| formula | case | functional | result |
|---|---|---|---|
| gas-phase formation of TiH$_{3}$Br and AlH$_{2}$Br from TiH$_{2}$Br$_{2}$ and AlH$_{3}$ via ligand exchange | - | ωB97X-D3(BJ) | R_Ti–Br (reacting bond in reactant 1) 2.31 Å; MBO(Ti–Br) for the reacting bond in the first reactant 1.17; Hirshfeld partial charge on the Ti atom of the first reactant 0.41 e; internuclear distance of the reacting Al–H bond in the second reactant 1.59 Å; Mayer bond order (MBO) of the reactive Al–H bond in the second reactant 0.95; Hirshfeld charge on Al in the second reactant 0.49 e |
| activated complex through which TiBr$_{4}$ and Ga(CH$_{3}$)$_{3}$ exchange ligands in the gas phase to form Ti(CH$_{3}$)Br$_{3}$ and Ga(CH$_{3}$)$_{2}$Br | step 1 of 2 along the singlet reaction coordinate | ωB97X-D3(BJ) | scissile Ti–Br bond distance 2.56 Å; MBO(Ti–Br) for the bond broken during the reaction 0.76; scissile Ga–C bond distance 2.01 Å; MBO(Ga–C) for the bond broken during the reaction 0.82; Ti–C distance (bond formed in the reaction) 2.66 Å; MBO of the Ti–C bond that forms in the reaction 0.32 |